Computed values

CsBaAs [P4/nmm], element: Ba | PBEsol, harmonic | lowest optical phonon frequency at Γ (PBEsol, negative if imaginary): 21 cm^-1 | GGA-PBEsol frequency of the top Gamma-point phonon excluding the LO shift: 124 cm^-1 | lowest phonon frequency at cell-doubling q-points (PBEsol, negative if imaginary): -12 cm^-1 | most negative phonon frequency (PBEsol, 0 if no imaginary modes): -12 cm^-1 | maximum lattice vibrational frequency at the PBEsol level: 150 cm^-1
K<sub>2</sub>TlAs<sub>5</sub>S<sub>9</sub> [P1] | r2SCAN+rVV10 | formation energy: -0.46 eV/atom
BiBr3 [Pnnm] | r2SCAN+D4 | volumetric mass density: 5.38 g/cm³ | decomposition energy (negative if stable): 20 meV/atom [measured: BiBr3 (P21/c): density = 5720 kg/m³ (298 K)]
LiRaF<sub>3</sub> [P6<sub>3</sub>/mmc] | HSE06 | formation energy: -3.55 eV/atom
CaGeO<sub>3</sub> [C2/c] | r2SCAN+rVV10 | net magnetic moment μ: 0.00 Bohr magnetons per atom
Ba<sub>2</sub>Bi [I4/mmm] | r2SCAN | volume per atom: 45.5 Å³ per atom
Sc2PCl2 [R-3m] | r2SCAN+rVV10 | volumetric mass density: 3.02 g/cm³ | decomposition energy (negative if stable): -53 meV/atom | cohesive energy (E<sub>coh</sub>): 5.08 eV/atom | N(E<sub>F</sub>): 0.28 per eV per atom
AuS [C2/m] | r2SCAN+rVV10 | net magnetic moment μ: 0.00 Bohr magnetons per atom